A surface Si atom (bonded to H and 2 Si, and to Zn of the adsorbate; 0.1 Å above the adsorbate-free surface's top heavy atom) beside reacted ZnMe2 (split into CH3Zn (on Si) and CH3 (on Si)) on Si(100)-(2×1):H with H–Si–Si–H dimers (coverage 0.85 × 10¹⁴ cm⁻²) was studied in r2SCAN+rVV10 (remark: other products may be lower), where its Si-H bond distance equals 1.50 Å, its interatomic distance between bonded Si atoms equals 2.36 Å and its silicon–zinc bond distance to the adsorbate equals 2.33 Å.
A surface Si atom (bonded to H and 3 O; 1.4 Å below the adsorbate-free surface's top heavy atom) beside reacted Si2H6 (split into H5Si2 (on O) and H (on Si)) on surface of dried amorphous SiO2, with exposed Si atoms under strain and 1.4 free OH per square nanometre (coverage 0.69 × 10¹⁴ cm⁻²) was studied in r2SCAN+rVV10 (remark: one small patch, and a learned potential made the glass; the surface is metastable, as it has a lower form; other products may be lower), where its Si-H bond distance equals 1.47 Å, its min. Si-O bond distance equals 1.62 Å and its largest bond length d(Si–O) equals 1.64 Å.
Within RPBE at r2SCAN's lattice, Si on Al's site next to interstitial H in alpha-Al2O3 (space group R-3c) (charge 0, C1 symmetry) (remark: the structure may be metastable in r2SCAN) is found to have a d(Si–H) at the defect of 1.412 Å.